First-principles data

* Mo(110) (clean surface), surface Mo atom (bonded to 10 Mo, and to 2 C of the adsorbate; 0.1 Å above the adsorbate-free surface's top heavy atom) beside intact adsorbed 2,2,6,6-tetramethyl-3,5-heptanedione (enol), adsorbate coverage of 0.65 per nm²: RPBE ΔSCF on r²SCAN+rVV10 geometries (remark: its lab check passed, but had no case like this) E$_{B}$(Mo 3d5/2) (E$_{F}$ = 0, calibrated to one experimental line) 227.64 eV, Mo 3d5/2 CLS relative to the substrate component -0.26 eV